First-principles data

InGaZnO4 in the amorphous state, O atom (bonded to 2 In and 2 Zn; 3.56 Å from the defect) at an O vacancy holding two H (charge +2; as one H on metal and a hydroxyl; the missing O was bonded to 3 In and 1 Zn; nearest metals Zn at 1.7 Å, In at 2.2 Å, In at 2.3 Å, In at 2.5 Å and Zn at 3.0 Å) by r²SCAN (remark: such values missed their lab check; a learned potential made the glass) -> ¹⁷O QCC (C_Q) -2.48 MHz, asymmetry ηQ of the quadrupole coupling tensor 0.13